WCo4Ga3 in #123 by PET-OMat-S (machine-learned potential) -> bulk modulus K 195 GPa
Tl2FeSe2 in #72, in the K2FeSe2 lattice by HSE -> magnetic moment 0.8 Bohr magnetons per atom